Calculated properties

formula, space group, theory, remark, result, lab value
TlCuTeSe3, #63, r2SCAN+rVV10, -, interband ε2 (0.5 eV) 12; interband ε2 (0.75 eV) 13; interband ε2 (1 eV) 16; interband ε2 (1.25 eV) 16; interband ε2 (1.5 eV) 17; interband ε2 (2 eV) 23, -
Ba2PtAg3In4, #115, DFT (r2SCAN), -, plasma frequency 4.42 eV; rms Fermi velocity 5.93 ×10⁵ m/s; resistivity times mean free path 16.0 ×10⁻¹⁶ Ω m²; lowest plasma frequency 3.36 eV; highest plasma frequency 4.87 eV; resistivity times mean free path along best axis 13.2 ×10⁻¹⁶ Ω m², -
PbTe2, #58, r2SCAN+rVV10, -, gap slope with pressure -228 meV/GPa; computed gap slope with log volume 6.57 eV; computed least direct gap slope with log volume 1.37 eV; hydrostatic bulk modulus 28.7 GPa, -
K2Cr2O7, P-1, DFT (r2SCAN), -, energy of formation -2.03 eV/atom, formation enthalpy = -488.5 kcal/mol (291 K)
BiCuP2Se6, #148, r2SCAN+rVV10, -, elastic constant (C11) 81.1 GPa; elastic constant (C12) 32.7 GPa; elastic constant (C13) 10.0 GPa; elastic constant (C33) 29.3 GPa; elastic constant (C44) 9.7 GPa; elastic constant (C14) -0.3 GPa, -
Sc4GeTe3, #139, DFT (r2SCAN), -, "electrons per atom (filled shells, Sc 3d) 1.9; band centre from the Fermi level (filled shells, Sc 3d) -2.74 eV; electrons per atom (filled shells, Ge 4s) 1.5; band centre from the Fermi level (filled shells, Ge 4s) -8.68 eV; electrons per atom (filled shells, Ge 4p) 3.5; band centre from the Fermi level (filled shells, Ge 4p) -2.16 eV", -
LaHfZrIr2, I-4m2, DFT (r2SCAN), -, volume 22.6 Å³/atom, -
GeTeSe, C2/m, r2SCAN+rVV10, -, unscreened plasma energy of free electrons 2.66 eV; least unscreened plasma energy over polarisations 1.75 eV; lowest plasmon 1.25 eV; width of clear window above plasmon 0.00 eV; sunlight absorbed by an opaque piece 67 %; daylight through a 10 nm film 46 %, -
YMg6Ag4, #187, DFT (r2SCAN), -, colour CIELAB (L*) 84; colour CIELAB (a*) 1; colour CIELAB (b*) -1; colour CIELAB (C*) 1, -
Fr2LiSmI6, #225, hybrid DFT (HSE06), 4f levels left out, computed least direct gap 3.93 eV; computed band gap with spin-orbit coupling 3.68 eV; computed least direct gap with spin-orbit coupling 3.68 eV, -
FeTiTe2, #53, r2SCAN+rVV10, -, volume 24.1 Å³/atom, -
TiPdCu, I4mm, DFT (r2SCAN), -, bulk modulus 171 GPa, -